formula, space group, theory, γ_surf [J m⁻²]
B3O2F5 (10-3) surface, "P2_1, monoclinic", DFT (r2SCAN), 0.11